Calculated properties

Within r2SCAN+U, Fe5O8 (C2/m) is found to have a largest atom-resolved magnetic moment of 3.89 μ_B, a J_s of 0.33 T and a ferromagnetic stabilization energy relative to the lowest competing magnetic order of -262 meV per magnetic atom.

The (02-21) surface of rhombohedral ordered Ge0.25Si0.75 (R-3m) was studied in r2SCAN, where its surface energy per unit area equals 1.54 J m-2.